Computed values

| formula | symmetry | case | theory | remark | relative energy E_rel (reference: P42/nmc structure) [meV per atom] |
|---|---|---|---|---|---|
| c-HfO2 | - | - | MACE-MPA-0 (machine-learned potential) | - | 26.18 |
| trigonal ZrSe2 | P-3m1 | - | PBE+D3(BJ) | - | -241.7 |
| cubic ZrS2 | Pa-3 | - | r²SCAN | - | 35.38 |
| HfS2 | P21/c | - | PET-OMat-S (machine-learned potential) | - | -163.2 |
| anatase-type ZrO2 | - | - | GGA-PBEsol | - | 25.44 |
| NaBH4 | P42/nmc | started as P-421c | CHGNet 0.3.0+D3(BJ) (machine-learned potential) | - | 0.000 |
| baddeleyite TiO2 | - | - | r²SCAN | doubtful: it includes the strain energy of another functional's geometry | -84.68 |